First-principles data

## fluorite TbO2 in Fm-3m, 4f electrons in the valence
PBE results
μ_spin(Tb): 6.21 μB
experiment: ordered moment = 6.25 μB (for Tb)